Simulation summary

r2SCAN meta-GGA predicts that the (100) face of sinhalite (MgAlBO4) (outermost layer Mg, subsurface 2 O, from the bulk band edges) has an electron affinity of -1.51 eV.

HSE06 hybrid DFT predicts that the (110) face of calcium chromium nitride Ca3CrN3 [Cmcm] (outermost layer Ca, subsurface N and Ca, from the bulk band edges) has an electron affinity of 2.49 eV.

HSE06 hybrid DFT gives the (110) face of CaAl4O7 (calcium dialuminate) [C2/c] (outermost layer O, subsurface Al, half a plane of O and Al, from the bulk band edges) an electron affinity of 3.49 eV.

r2SCAN meta-GGA predicts that the (11-20) face of MoO3 (molybdenum trioxide) [R3c] (outermost layer half a plane of O, subsurface half a plane of O and O, from the bulk band edges) has an electron affinity of 6.19 eV. Experimentally, MoO3 (Pnma) has an electron affinity of 6.4 eV.

r2SCAN+rVV10 gives B1 Ba2 S6(001) surface [P21/c] (outermost layer Ba, subsurface S and S, from the bulk band edges) an electron affinity of 2.51 eV.

r2SCAN meta-GGA gives the (11-3) face of cerium hafnium oxide CeHf7O16 [P-1] (outermost layer 4 O, subsurface 4 O and 3 O, from the bulk band edges) an electron affinity of 4.76 eV.

r2SCAN+U predicts that the (010) face of calcium cobalt iridium oxide Ca2CoIrO6 [P21/c] (outermost layer O, subsurface O, pattern: 1 of 2 that end so, from the bulk band edges) has an electron affinity of 5.43 eV.

HSE06 hybrid DFT gives Ag1 Ba1 La1 S1 Se2(001) surface [Cmcm] (outermost layer half a plane of BaAgS, subsurface Se, from the bulk band edges) an electron affinity of 2.76 eV.